Formula, Symmetry, Method, Remark, Result
AcLiSe2, R-3m, r2SCAN, -, ΔEf -1.9 eV/atom
La2MnO4, I4/mmm, r2SCAN+rVV10, the magnetic order is undecided, maximum local magnetic moment 3.65 μB; saturation magnetization 0.55 T; absolute value of the spin polarization at EF 29 %; energetic preference for ferromagnetism over the lowest-lying alternative ordering 1 meV per magnetic atom
FeCoF6, P21/c, r2SCAN, -, ΔEf -2.4 eV/atom
Be8Ni3B, R3m, r2SCAN, -, ΔEf -0.3 eV/atom